Simulation summary

r2SCAN+rVV10 run on MeCHO adsorbed on bare Cu(111), coverage 1.14 per nm², intact finished: minimum O-Cu distance between adsorbate O and surface Cu = 2.13 Å, largest change in C–O bond distance upon adsorption = 0.016 Å, largest-magnitude change in C-C bond length on adsorption (signed) = -0.014 Å, largest change in C–H bond distance upon adsorption = -0.005 Å